First-principles data

Task: estimate the MACE-MPA-0 (machine-learned potential) result for Ca₂RuAlO₆ (No. 225) (remark: not the ground state).
Answer: volume per atom 11.2 Å3/atom

Q: What does DFT (PBEsol) give for As(O) in zirconium silicate (ZrSiO₄) (No. 141) (1/32 substitution) (remark: doubtful)?
A: The calculated maximum gap around the Fermi energy is 1.665 eV.
Measurements on undoped ZrSiO4 (body-centred tetragonal, I41/amd) find a band gap of 6.5 eV (approximate experimental value).

Task: estimate the HISS result for V(O)[0] (next to 2 In and 1 W) in InGaWO₆ (No. 113) (cell size N_atoms = 36).
Answer: calculated maximum gap around the Fermi energy 2.313 eV and calculated occupied-unoccupied gap 2.313 eV

Q: What does DFT-LDA give for P(N) (site 1 of 2) in In₅N₃As₂ (No. 166) (16.7% P substitution)?
A: The D(E) averaged from about 0.4 eV below to about 0.4 eV above E_F is 0.290 states/eV per atom.